rhombohedral Sr2TeBr2 (space group #166), neutral Br-on-Te antisite defect (BrTe), 35-atom simulation cell, with respect to the elemental phases by vdW-DF3-opt2 (remark: doubtful: it includes the strain energy of another functional's geometry) => formation energy 0.39 eV
monoclinic Ru8SiGe3 (space group #6) by PBEsol => formation energy -0.19 eV/atom
trigonal NbS (niobium monosulfide) (space group #164), Nb-site Cd (CdNb), substitution level 1/18 by WC => density of states within about 0.4 eV of the Fermi level 0.582 states/eV per atom
2H-vanadium diselenide (space group #194), 2D sheet, layer count 3 by HLE17 => magnetic moment 0.33 μB/atom
tetragonal HgSb2 (space group #141), (110)-oriented surface, 4.1 Å slab by HSE06 => electron affinity 3.43 eV
tetragonal CaNb2Ru3 (space group #123) by HSE06 => density of states within about 0.4 eV of the Fermi level 0.378 states/eV per atom, shear modulus (Hill average) 87.23 GPa, Young's modulus (Hill average) 219.1 GPa, elastic constant C11 339.9 GPa, elastic constant C12 94.98 GPa, elastic constant C13 66.82 GPa
rhombohedral Ca2LaFeO6 (space group #148), Fe-site Mn (MnFe), substitution level 1/4 by r2SCAN (remark: not the ground state) => largest spin moment on one atom 2.564 μB
hexagonal Ta2MoN3 (space group #189) by PBEsol => elastic constant C33 650.0 GPa, elastic constant C44 163.5 GPa, Poisson's ratio (Hill average) 0.312, longitudinal speed of sound in a polycrystal 6.460 km/s, transverse speed of sound in a polycrystal 3.374 km/s, elastic Debye temperature 505.0 K
tetragonal CaNi2In2 (space group #139), (100)-oriented surface, 4.3 Å slab by r2SCAN => surface energy 0.97 J/m2
monoclinic Ta7WC4 (space group #6), Ta-site vanadium (site 5 of 7), substitution level 1/14 by LDA => density of states within about 0.4 eV of the Fermi level 0.347 states/eV per atom
Pb3SnTe4 (space group Cmmm), neutral Pb vacancy (site 2 of 2), 32-atom cell by r2SCAN => mean outward shift of the defect site's first shell of neighbours 0.099 Å, largest shift of a host atom 0.196 Å
trigonal Zr2Sn2PtS10 (space group #164) by N12 => calculated widest gap near the Fermi level 0.724 eV, calculated gap between filled and empty levels 0.724 eV